First-principles data

SnGePb (space group P3m1, No. 156); DFT-LDA; E_f: 0.20 eV atom⁻¹
Ti2PdAl8 (space group P4/mmm); GGA-PBEsol; single-crystal elastic constant C33: 168.4 GPa; single-crystal elastic constant C44: 71.09 GPa; Poisson's ratio (Hill): 0.284; speed of sound (longitudinal, polycrystalline): 6.916 km s⁻¹; transverse elastic wave velocity in the polycrystal: 3.801 km s⁻¹; Debye temperature from elastic constants: 501.9 K
ZnPdBaAs2 (space group I-4m2, No. 119); DFT-LDA; calculated Eg: 0.00 eV
YRbSeTe (space group R3m, No. 160); GGA-PBEsol; conduction-band effective mass: 0.48 m0
Ag4CaSb2 (space group R-3m, No. 166); r2SCAN meta-GGA; atomic volume: 22.4 Å3/atom
AlW2 (space group I4/mcm, No. 140); optB88-vdW; atomic volume: 15.5 Å3/atom
CH3Cl (space group Cmc21), at 1.5 GPa; PET-OMat-S+D3(BJ) (machine-learned potential); atomic volume: 10.4 Å3/atom
Sr3AuN (space group Pm-3m); optB88-vdW; E_f: -0.74 eV atom⁻¹
PrSeF (space group P4/nmm, No. 129), same cell size and shape as PrSF; HSE06 hybrid DFT; calculated Eg: 1.46 eV
aluminium phosphide (AlP) (space group I4mm, No. 107); GGA-PBEsol; bulk modulus: 87 GPa; vs measured: AlP (F-43m): bulk modulus = 95 GPa
Cu2Co3Fe (space group P2/m, No. 10); r2SCAN meta-GGA; E_f: 0.09 eV atom⁻¹
Pt3CoO6 (space group Cmmm, No. 65); r²SCAN+rVV10 (remark: not the ground state); calculated Eg: 0.41 eV
Sn2AuSb (space group R-3m, No. 166), ε_biax = +1% in the (0001) plane; r2SCAN meta-GGA; lowest q = 0 optical phonon frequency ν_opt (minus sign if imaginary): 69.55 cm^-1
Pt2P3N (space group P21, No. 4), -3% strain applied along the [010] axis; PBE0; calculated Eg: 1.41 eV
AlSc2N3 (space group Immm, No. 71); PET-OMAD-S (machine-learned potential); E_f: -1.76 eV atom⁻¹
AgScSSe (space group Cm, No. 8), ε_biax = -3% in the (010) plane, all other strains zero; GGA-PBEsol (remark: without LO-TO splitting); highest phonon wavenumber at q = 0 (without LO–TO splitting): 324 cm^-1